Simulation summary

According to DFT-r2SCAN, MgCu3Rb4F12 [Im-3, no. 204] has a lowest zone-center optical mode frequency found in either magnetic configuration of 92 cm-1 and a Γ-point spin-phonon shift of 14 cm-1.